MACE-MPA-0 (machine-learned potential) gives HfZrO<sub>4</sub> in P-4m2 ([110] axis strained uniaxially by +0.8%) an energy relative to the unstrained cell of 0.956 meV/atom and a uniaxial stress, positive in tension of 3.302 GPa.
DFT-PBE predicts that CsKF<sub>2</sub> in P4/mmm (keeping the CsRbF<sub>2</sub> lattice) (remark: without LO-TO splitting) has a highest zone-center phonon of 173 cm⁻¹.
DFT-PBE gives Al<sub>3</sub>P<sub>2</sub>As in P3m1 (+2.4% biaxial (0001) strain at constant perpendicular cell length) a mean distance to the nearest neighbour of 2.425 Å, a shortest distance from As to its first shell of neighbours of 2.485 Å and a longest distance from As to its first shell of neighbours of 2.497 Å.
DFT-PBE predicts that Al<sub>2</sub>O<sub>3</sub> in R-3 (under biaxial strain of -4.5% in the (0001) plane) has a strain normal to the (0001) plane of 1.977 %.
DFT-PBEsol gives gray antimony (Sb) (shear strain of +4.5% between the [0001] and [1-100] directions) a mean distance to the nearest neighbour of 2.917 Å, a shortest distance from Sb to its first shell of neighbours of 2.917 Å and a longest distance from Sb to its first shell of neighbours of 3.431 Å.
DFT (LDA) gives CdPbSe2 in P4/mmm a volume of 24.5 Å³ per atom.
DFT (LDA) gives an atomically thin sheet of TiVP<sub>2</sub>S<sub>6</sub> (strained -1.6% along both in-plane axes) a mean distance to the nearest neighbour of 2.115 Å, a height between the outermost atoms of 3.172 Å, a shortest distance from V to its first shell of neighbours of 2.399 Å and a longest distance from V to its first shell of neighbours of 2.399 Å.
vdW-DF-cx gives MoTaSe<sub>4</sub> in P-6m2 a density of states within about 0.2 eV of the Fermi level of 0.447 states/eV per atom.
PBE+D3(BJ) predicts that NbW<sub>3</sub>S<sub>7</sub>Se in Pm (under biaxial strain of +1% in the (001) plane) has an energy relative to the unstrained cell of 2.953 meV/atom and a mean in-plane stress, positive in tension of 2.675 GPa.
PET-OMat-S (machine-learned potential) gives Al4InN5 in Immm a lowest optical phonon at the zone centre (negative if imaginary) of -170.1 cm⁻¹.
DFT (r2SCAN) predicts that Na<sub>5</sub>Mn<sub>2</sub>Ni<sub>5</sub>O<sub>12</sub> in C2 has a largest spin moment on one atom of 3.020 μB.
RPBE predicts that NiAs<sub>2</sub>S<sub>6</sub> in P-31m has a volume of 19.4 Å³ per atom.
GFN1-xTB (tight binding) gives Ge5C3 in P3m1 a bulk modulus of 102 GPa.
MACE-MPA-0 (machine-learned potential) gives rutile GeO<sub>2</sub> in P4<sub>2</sub>/mnm (under biaxial strain of +1.6% in the (001) plane) a lowest optical phonon at the zone centre (negative if imaginary) of 160.2 cm⁻¹.
DFT-PBEsol predicts that an atomically thin sheet of TaSnSe<sub>2</sub>S<sub>2</sub> has a lattice constant a of 3.581 Å, a lattice constant b of 6.620 Å, a mean distance to the nearest neighbour of 2.518 Å and a height between the outermost atoms of 3.008 Å.
MACE-MPA-0 (machine-learned potential) predicts that Pb2TiSnO6 in Pmm2 has a volume of 13.7 Å³ per atom.